Simulation summary

rubidium aluminum hydride Rb₂AlH₅ (P4/mmm, #123) | PBEsol | heat of formation: -0.3 eV/atom
Ga4Al2PSb5 (P3m1) | LDA | heat of formation: -0.2 eV/atom
Sn3VS7Te (P3m1) | PET-OMat-S (machine-learned potential) (remark: doubtful: it includes the strain energy of another functional's geometry) | heat of formation: -0.4 eV/atom
SrSnSSe (Pmm2, #25) | r2SCAN | heat of formation: -1.4 eV/atom
CGe₃Si (Imm2, #44) | PET-OMAD-S (machine-learned potential) | heat of formation: 0.4 eV/atom
GeSi₅C₆ (Pmm2, #25) | HSE06 | heat of formation: -0.2 eV/atom
In₄BSb₅ (Imm2, #44) | rMS-RPBEl (remark: doubtful: it includes the strain energy of another functional's geometry) | heat of formation: 0.1 eV/atom
Au₂AgAl intermetallic (P4/mmm, #123) | PBEsol | heat of formation: -0.3 eV/atom
InAl2SbAs2 (P3m1) | RPA@r2SCAN | heat of formation: -0.4 eV/atom
Na5HBr3F (Cm) | PBEsol+D3(BJ) | heat of formation: -1.7 eV/atom
ordered K₀.₅Li₀.₅TlO (Cm, #8) | HSE06 | heat of formation: -1.0 eV/atom
ordered Mg₀.₅CdZn₀.₅SO (Pm, #6) | r2SCAN | heat of formation: -1.4 eV/atom